{"compound": "scission of the Si-N bond of Si(NHSiH3)(OH)2-NHSiH3 (a Si3N4 model cluster) by OH⁻ in aqueous solution", "system": "3 extra explicit H2O, [etchant] = 1 M, associative pathway", "method": "ωB97M-V/SMD//B3LYP-D4", "remark": "this method missed its lab check", "Eel(reactant complex) − Eel(separated reactants) [kJ/mol]": -81.1, "electronic energy change from the separated reactants to the first transition state (forming the Si-O bond) [kJ/mol]": -31.1, "relative electronic energy of the first intermediate (adduct, separated reactants = 0) [kJ/mol]": -76.9, "Eel(TS2, H transfer) − Eel(separated reactants) [kJ/mol]": -32.9, "INT2 (adduct) electronic energy relative to infinitely separated reactants [kJ/mol]": -48.2, "ΔE‡_elec (separated reactants → TS3, Si–N bond rupture with H transfer) [kJ/mol]": -44.2}
{"compound": "c-Si (Fd-3m) at a substitutional C doping level of 2.3×10²⁰ cm⁻³ (atomic fraction 0.463%)", "system": "without spin-orbit coupling, periodic arrangement of neutral dopant atoms, undoped bulk r2SCAN cell dimensions", "method": "LAK on r²SCAN geometries", "remark": "not checked against measurements", "valence-band shift ΔEv relative to the undoped crystal, aligned at the host cores [eV]": 0.000, "spectral weight retained by the valence band edge [%]": 99, "C-projected weight of the valence-band edge [%]": 0.4, "EC(doped) − EC(undoped) with the host cores aligned [eV]": 0.003, "spectral weight PKm(k) of the conduction band edge state [%]": 99, "carbon character of the conduction band edge [%]": 0.4}
{"compound": "a-In–Ga–Zn–O with cation ratio In:Ga:Zn = 5:1:3", "system": "In atom (neighbours O at 2.07, 2.10, 2.15, 2.15 and 2.23 Å; nearest metal Zn at 2.94 Å; 2.32 Å from the defect) at an O vacancy (charge +2; the missing O was bonded to 3 In and 1 Ga; nearest metals In at 2.3 Å, In at 2.3 Å, Ga at 2.5 Å, In at 2.6 Å and In at 3.4 Å)", "method": "r²SCAN ΔSCF", "remark": "not checked against measurements; a learned potential made the glass; without the cell's charged background, about 0.2 eV higher per unit of positive charge", "core-electron binding energy shift ΔCEBE of In 3d from the In mean in the defect-free film [eV]": 0.25}
{"compound": "SiO2 on (110)-oriented Si", "system": "Si atom (bonded to 4 Si at 2.35 to 2.37 Å; 3.3 Å from the defect's centre; 4.6 Å into the Si from the interface) at interstitial H (charge +1; 1.4 Å into the Si from the interface) in a stack", "method": "PBEsol ΔSCF on HSE06 geometries", "remark": "atoms' shifts narrowly missed their lab check; one small model of the interface; the frozen core made Si's shifts 12% too large in test molecules", "Si 2p BE shift (zero at the mean line inside defect-free Si) [eV]": 0.50, "initial-state contribution to the Si 2p core-level shift relative to the mean line position inside the defect-free Si [eV]": 0.49, "total minus initial-state Si 2p binding energy shift, both relative to the interior average of the defect-free Si [eV]": 0.01}
{"compound": "bare (110) face of molybdenum", "system": "inhibitor layer of phenol (bound by phenol → C6H5O* + ½ H2), 1.54 nm² supercell", "method": "RPBE//r²SCAN+rVV10", "remark": "r2SCAN+rVV10 missed its lab check on layers' densities and losses", "mean reaction energy of the molecules added between 0 and 0.7 per nm² [eV]": -1.13, "mean reaction energy of the molecules added between 0.7 and 1.3 per nm² [eV]": -1.14, "mean reaction energy of the molecules added between 1.3 and 2 per nm² [eV]": -1.81, "mean reaction energy of the molecules added between 2 and 2.6 per nm² [eV]": -0.37}
{"compound": "reaction Ru(tmm)(CO)3* → Ru(CH2C(CH)CH2)(CO)3* + H* on Ru(0001) precovered with 3.8 NH per nm²", "system": "1.59 nm² cell, tmm: trimethylenemethane", "method": "RPBE//rev-vdW-DF2", "energy of the activated complex relative to the reactant in the gas phase [eV]": 0.14, "transition-state destabilization relative to the clean surface, both energies referenced to the gas (positive = less stable) [eV]": 0.62}
{"compound": "NH3 on clean β-Si3N4(10-10)", "system": "molecularly adsorbed at 0.76 per nm²", "method": "r²SCAN+rVV10", "adsorption-induced deformation energy of the surface [eV]": 0.40, "adsorbate contribution to the deformation energy [eV]": 0.01, "adsorbate-surface interaction energy relative to the deformed fragments [eV]": -2.60, "non-local van der Waals contribution to the adsorption energy [eV]": -0.12, "adsorption-induced change in zero-point energy [eV]": 0.15, "highest adsorbate harmonic frequency [cm⁻¹]": 3517}
{"compound": "H-covered Si(110) surface, apart from the reacting sites", "system": "reaction SiH2Cl2(g) → SiHCl2* + H* (dissociative adsorption; SiHCl2 goes to the Ge atom and H to the Si atom) at two bonded surface atoms (bare Si and bare Ge), 1.25 nm² surface cell", "method": "r²SCAN+rVV10", "Si-Ge internuclear distance across the new bond in the optimized product structure [Å]": 2.40, "H-Si internuclear distance across the new bond in the optimized product structure [Å]": 1.49}